Calculated properties

| Formula | Case | Functional | Remark | Fermi-level-independent charge state within the band gap of Si [e] |
|---|---|---|---|---|
| Al on Si's site with added H near the interface of SiO2 on Si(001) | 3.6 Å into the Si from interface 1 | HISS | one site in one model; shallow levels aren't counted | 0.00 |